Computed values

Compound & Symmetry & Case & Method & Average nearest-neighbor distance [angstrom] & d$_{min}$(In–first shell) [angstrom] & Distance from indium to the furthest atom in its first coordination sphere [angstrom] \\
\hline
Al$_5$InP$_2$As$_4$ & #156 & [1$\bar{1}$00] axis strained by +2%, remaining dimensions unchanged & HSE06 & 2.450 & 2.561 & 2.568 \\